DFT results

1. SrCaCu2F8 [I-4], neutral H interstitial, 24-atom cell: LDA+U net spin moment of the cell 3 μB, largest spin moment on one atom 0.734 μB
2. WO<sub>3</sub> [P6<sub>3</sub>/mcm], neutral O vacancy (V<sub>O</sub>) (next to 1 W), 24-atom simulation cell: PBEsol (remark: doubtful) net spin moment of the cell 0.301 μB, largest spin moment on one atom 0.040 μB